DFT results

With DFT-r2SCAN, we obtain for Ag4SeF3 (I4/mmm) a bulk modulus of 80 GPa.